Calculated properties

Formula  Symmetry  Functional  Energy width ΔE of the hyperbolic window [eV]  Average interband ε₂ between 800 and 2500 nm
Al3RuY2  R-3m  r²SCAN  0.00  38
Pd2ScCa  P4/mmm  r²SCAN  0.00  28
Zn10YSr  Pmmm  r²SCAN  0.00  26
Au2PtPd  R3m  r²SCAN  0.00  36
Be2Nb3  P4/mbm  r²SCAN  0.00  44
Zn3RhSr2Ge4  P-4m2  r²SCAN  0.00  33
Ta5Mo4Pt  P4/mmm  r²SCAN  0.00  58
In2ZnRh2Mg5  P4/mbm  r²SCAN  0.00  43
In2IrSr2  C2/m  r²SCAN  0.00  29
In3Ag2Y2  C2/m  r²SCAN  0.00  40
MgIrGa3  P21/m  r²SCAN  0.00  41
OsLiO4  P2/c  r²SCAN  1.21  6.5
HfSc2S4  Cmmm  r²SCAN  0.00  4.5
Sr2Rh3AgSb4  P-4m2  r²SCAN  0.00  29
Al5Ge  Cmmm  r²SCAN  0.00  84
Ni6Zr2Si  C2/m  r²SCAN  0.00  50
SrPt2In2  I4/mmm  r²SCAN  0.00  29
Al2Ga2Pr  I4/mmm  r²SCAN  0.00  35
GaInRh2Ba  P4/nmm  r²SCAN  0.00  40
Pd5Ba2Ge4  Fmmm  r²SCAN  0.00  31
Cu6Ba2P5  I4/mmm  r²SCAN  0.00  18
Y8Te3Se3S  R-3m  r²SCAN+rVV10  0.00  31
SnGaS2  I4/mcm  r²SCAN  1.06  5.3
ScPt2Al4  Pnma  r²SCAN  0.00  36
Ag3Mg2Ba  Cmcm  r²SCAN  0.00  47
InNi2Sc6  Immm  r²SCAN  0.00  37
BiPt2Y5  I4/mcm  r²SCAN  0.00  33
Al2AuBa  Cmcm  r²SCAN  0.00  26
BiGa4Mg5  P4/mmm  r²SCAN  0.00  49
Ca2Rh3CuGe4  P-4m2  r²SCAN  0.00  45
NiCoLaP2  I-4m2  r²SCAN  0.00  29
Ga2Mg4Ba  Cmmm  r²SCAN  0.00  31